First-principles data

formula	symmetry	system	functional	result
CoTi	Pm$\bar{3}$m, #221	(110)-oriented surface, 16.6 Å film	PBEsol	average nearest-neighbor distance ⟨d$_{NN}$⟩ 2.493 Å; distance between the top and bottom atomic planes of the slab 14.67 Å; minimum atomic pair distance r$_{min}$ 2.346 Å
cubic nickel diphosphide	-	(001)-oriented surface, 8.1 Å film	PBEsol	average nearest-neighbor distance ⟨d$_{NN}$⟩ 2.165 Å; distance between the top and bottom atomic planes of the slab 6.090 Å; minimum atomic pair distance r$_{min}$ 2.133 Å
MnP-type nickel monosilicide	-	(100)-oriented surface, 7.8 Å film	PBE	average nearest-neighbor distance ⟨d$_{NN}$⟩ 2.282 Å; distance between the top and bottom atomic planes of the slab 6.849 Å; minimum atomic pair distance r$_{min}$ 2.245 Å
AgAl	R$\bar{3}$m, #166	(11$\bar{2}$0)-oriented surface, 7.4 Å film	PBE	average nearest-neighbor distance ⟨d$_{NN}$⟩ 2.755 Å; distance between the top and bottom atomic planes of the slab 5.965 Å; minimum atomic pair distance r$_{min}$ 2.701 Å
Sn$_{4}$SeS$_{7}$	P3m1, #156	nanosheet, 2 layers	PBE+D3(BJ)	average nearest-neighbor distance ⟨d$_{NN}$⟩ 2.596 Å; vertical distance between the top and bottom atoms 8.953 Å; mean interlayer distance 5.833 Å
Ni$_{2}$GeSi	Pmc2$_{1}$, #26	(010)-oriented surface, 5.6 Å film	PBEsol	average nearest-neighbor distance ⟨d$_{NN}$⟩ 2.262 Å; distance between the top and bottom atomic planes of the slab 4.178 Å; minimum atomic pair distance r$_{min}$ 2.220 Å
chalcopyrite copper aluminum selenide	I$\bar{4}$2d, #122	(110)-oriented surface, 10.0 Å film	PBE	average nearest-neighbor distance ⟨d$_{NN}$⟩ 2.384 Å; distance between the top and bottom atomic planes of the slab 8.825 Å; minimum atomic pair distance r$_{min}$ 2.323 Å
scandium orthotantalate (ScTaO$_{4}$)	I$\bar{4}$m2, #119	(100)-oriented surface, 5.9 Å film	r2SCAN	average nearest-neighbor distance ⟨d$_{NN}$⟩ 1.935 Å; distance between the top and bottom atomic planes of the slab 4.997 Å; minimum atomic pair distance r$_{min}$ 1.836 Å